First-principles data

rev-vdW-DF2 gives CH3C(O)CHC(O)CH3(a) + O(a) → CH₃C(O)CHC(CH₂)O(a) + OH(a) on the Cu(111) slab (acac: acetylacetonate) (remark: this method missed its lab check; a lower minimum lies just before the saddle) an activation barrier from the separately adsorbed reactants of 0.46 eV.
RPBE//rev-vdW-DF2 predicts that the reaction Ru(C6H6)(chd)* + O* → Ru(cyclo[CCHCHCHCHCH])(chd)* + OH* on Ru(0001) precovered with 5.0 O per nm² (1.59 nm² cell, chd: 1,3-cyclohexadiene) (remark: the barrier may be too high, as the path starts above the reactants' lowest state; a lower path, on which other bonds change too, may exist; the clean surface's cell may differ in width) has an energy of the transition state less that on the clean surface, both relative to the gas of 0.76 eV.
harmonic transition-state theory on rev-vdW-DF2 gives CH₃* → CH₂* + H* on the Si-terminated tetragonal MoSi₂(112) surface (remark: this method missed its lab check on barriers; the surface itself rearranges) a log10 of the forward rate constant in s⁻¹ (200 °C) of -2.2, a log10 of the forward rate constant in s⁻¹ (300 °C) of 0.3, a log10 of the forward rate constant in s⁻¹ (400 °C) of 2.1 and a log10 of the backward rate constant in s⁻¹ (300 °C, per site at unit coverages) of 4.3.
DD-r2SCAN gives Se(O) in alpha-Al₂O₃ [R-3c] (spin state with total moment 0 μB for defect charge +4 and 1 μB for defect charge +3) (remark: it has rearranged away from the named sites; one charge is never the lowest (negative U); an unsure charge correction; such values missed their lab check) a relaxation energy (charge +4, from the geometry of charge +3) of 2.31 eV, a Huang Rhys factor (charge +4, from the geometry of charge +3) of 46, an effective phonon energy (charge +4, along the +4/+3 configuration coordinate) of 46 meV, a relaxation energy (charge +3, from the geometry of charge +4) of 2.13 eV, a Huang Rhys factor (charge +3, from the geometry of charge +4) of 50 and an effective phonon energy (charge +3, along the +4/+3 configuration coordinate) of 38 meV.
harmonic transition-state theory on RPBE//rev-vdW-DF2 gives CHCHC* → CCHC* + H* on Rh(111) precovered with 4.0 N/nm² (in-plane cell area 1.01 nm²) (remark: the layer rearranges into a higher form than its reference, and a lower one may exist) a log10 of the forward rate constant in s⁻¹ (200 °C) of 4.2, a log10 of the forward rate constant in s⁻¹ (300 °C) of 5.7, a log10 of the forward rate constant in s⁻¹ (400 °C) of 6.9 and a log10 of the backward rate constant in s⁻¹ (300 °C, per site at unit coverages) of 9.9.
r2SCAN-D4//PBE0-D3(BJ) predicts that the gas-phase reaction SnH3(OtBu) → SnH2 + tBuOH (remark: not checked against measurements) has a reaction enthalpy at 298 K of 101.5 kJ/mol.
ωB97M-V//PBE0-D3(BJ) predicts that the gas-phase reaction cyclo[CH(SiI3)CHCHCHCH] → cyclo[CHCHCHCHCHI] + SiI2 (remark: this method missed its lab check on main-group barriers; the saddle lies below the separated products) has an activation enthalpy at 298 K (one step) of 262.8 kJ/mol.
DFT-PBEsol gives 6-atom Bi cluster on the W(110) surface (most stable cluster geometry obtained, surface reaction not included) (remark: the same calculation in r2SCAN+rVV10 missed its lab check; a larger cell may hold a lower, longer shape) an energy to split into adsorbed clusters of 4 and 2 atoms of 0.39 eV.
r2SCAN+rVV10 predicts that polar orthorhombic (Pca21) ZrO2 with La on 3.12% of the cation sites, Al on 3.12% of the cation sites and compensating vacancies on 1.56% of the O sites (stress-free, one quasi-random Zr30LaAlO63 cell, single domain, axis 1 the long one and 3 along the polarization as counted from fluorite) (remark: not checked against measurements) has an elastic constant C44 of 84 GPa, an elastic constant C55 of 84 GPa and an elastic constant C66 of 114 GPa.
DFT (LDA) predicts that polar orthorhombic (Pca21) HfO₂ with Ti on 3.12% of the cation sites (zero stress, single Hf₃₁TiO₆₄ SQS, single domain, axis 1 ∥ long axis, axis 3 ∥ P (fluorite reference)) (remark: not checked against measurements) has a piezoelectric constant e33 of -1.49 C/m², a piezoelectric constant e31 of -1.42 C/m², a piezoelectric constant e32 of -1.44 C/m², a piezoelectric constant e15 of -0.21 C/m² and a piezoelectric constant e24 of 0.74 C/m².
PBE0-D3(BJ)//ωB97X-D3(BJ) gives the gas-phase dissociative ionization e⁻ + Me2SO2 → CH3SO2CH2⁺ (rearranged) + H + 2 e⁻ (parent molecule: dimethyl sulfone) (remark: not checked against measurements) a thermochemical threshold energy at 0 K of 11.90 eV.
DFT (r2SCAN) predicts that low-density a-InGaZnO₄ (5.53 g/cm³) with interstitial O (site geometry at q = 0: peroxide, O(1)–In 2.29, 2.29 Å, O(2)–In 2.12, 2.22, 2.31 Å) (remark: a learned potential made the glass; not checked against measurements, and a related check on crystals missed; one site in one model) has a transition level above valence band (0/-2) of 0.25 eV.